Calculated properties

* Hf2VAu (P4/nmm, #129): r2SCAN total magnetic moment per atom 0.05 μB per atom
* Na2La2TaV3O12 (C2): r2SCAN total magnetic moment per atom 0.00 μB per atom
* SrCuCrF6 (P-1, #2): r2SCAN+U (remark: the magnetic order is undecided) total magnetic moment per atom 0.33 μB per atom
* Th2Sc (I4/mmm): r2SCAN total magnetic moment per atom 0.00 μB per atom
* PdInF5 (P21, #4): r2SCAN total magnetic moment per atom 0.00 μB per atom
* Bi2O3 (Pmn21, #31): r2SCAN total magnetic moment per atom 0.00 μB per atom
* SiO2 (P3121, #152): r2SCAN+rVV10 total magnetic moment per atom 0.00 μB per atom
* SrCaSi2F12 (R-3, #148): r2SCAN total magnetic moment per atom 0.00 μB per atom
* Ca4C3 (P6/mmm, #191): r2SCAN total magnetic moment per atom 0.17 μB per atom
* CuGaO3 (C2/c, #15): r2SCAN total magnetic moment per atom 0.00 μB per atom
* Nb15Al3Sn2 (P-4m2, #115): r2SCAN total magnetic moment per atom 0.00 μB per atom
* Ba3Mn3O7 (Cc): r2SCAN total magnetic moment per atom 0.00 μB per atom